InGaBi2 (space group #122), biaxial ε∥ = +3.6%, (001) plane by optPBE-vdW → density of states N(E) averaged over approximately EF ± 0.2 eV 0.119 states/eV per atom
BaNiCu2 (space group #160), biaxial ε∥ = +2%, (0001) plane by r2SCAN meta-GGA → calculated band-gap energy 0.0 eV